Simulation summary

HfNb2MoC4 [C2/m] by DFT (PBEsol) → theoretical VBM–CBM gap 0.00 eV
MgSc4Al5(110) [P4/mmm], film thickness 8.9 Å by HSE06 hybrid DFT → theoretical VBM–CBM gap 0.00 eV
La3PdCu3 [C2] by r2SCAN+D3(BJ)-ATM → electronic DOS in a window of about ±0.4 eV centered on the Fermi energy 0.789 states/eV per atom
Ag3Cu4 [R-3m] by vdW-DF2 → electronic DOS in a window of about ±0.4 eV centered on the Fermi energy 0.277 states/eV per atom
HfNb3WC5 [R3m], Ti substituting for W, 1 in 4 by DFT (PBEsol) → substitutional energy -2.61 eV
Mg3MoN3(001) [Cmcm], film thickness 4.4 Å by HSE06 hybrid DFT → theoretical VBM–CBM gap 0.56 eV
FeAl5 [I4/mcm] by DFT (PBEsol) → electronic DOS in a window of about ±0.4 eV centered on the Fermi energy 0.613 states/eV per atom
Ru3AuAl4 [Pmmm] by DFT (PBEsol) → electronic DOS in a window of about ±0.4 eV centered on the Fermi energy 0.291 states/eV per atom